Computed values

crystal & space group & functional & V/N [Å3/atom] \\
\hline
InGeF7 & P-1 & r2SCAN & 12.1 \\
Cu$_{5}$AlS$_{4}$ & #82 & r2SCAN & 20.1 \\